Simulation summary

| formula | symmetry | theory | result | lab value |
|---|---|---|---|---|
| W₂BaO₆ | Cmcm, orthorhombic | r2SCANh | density ρ 7.96 g/cc; energy above the lowest-energy combination of other phases 68 meV per atom | - |
| Ru₁₃Mn₃ | Amm2, orthorhombic | DFT (r2SCAN) | density ρ 11.32 g/cc; energy above the lowest-energy combination of other phases 100 meV per atom; cohesive energy 5.67 eV atom⁻¹; electronic DOS g(EF) 0.90 per eV per atom | - |
| La4PtSe3 | Cmmm | r2SCAN+rVV10 | density ρ 7.26 g/cc; energy above the lowest-energy combination of other phases 26 meV per atom; cohesive energy 5.88 eV atom⁻¹; electronic DOS g(EF) 0.59 per eV per atom | - |
| Ca6TiO8 | Fm-3m | DFT (r2SCAN) | density ρ 3.31 g/cc; energy above the lowest-energy combination of other phases 15 meV per atom; cohesive energy 5.94 eV atom⁻¹ | - |
| ZnTiVP₃O₁₂ | R3c, rhombohedral | r2SCAN+U | density ρ 3.43 g/cc; energy above the lowest-energy combination of other phases 16 meV per atom | - |
| TbHBr₂ | P6₃/mmc, hexagonal | DFT (r2SCAN) | density ρ 5.69 g/cc; energy above the lowest-energy combination of other phases -52 meV per atom | - |
| stannite CdCu₂SiTe₄ | I4̄2m, tetragonal | r2SCAN+rVV10 | density ρ 5.86 g/cc; energy above the lowest-energy combination of other phases 8 meV per atom; cohesive energy 3.26 eV atom⁻¹ | density = 5.8811 g/cm³ (tetragonal, calculated from X-ray cell) |
| Y5Se7 | C2/m | r2SCAN+rVV10 | density ρ 5.37 g/cc; energy above the lowest-energy combination of other phases 5 meV per atom; cohesive energy 5.57 eV atom⁻¹; electronic DOS g(EF) 0.13 per eV per atom | - |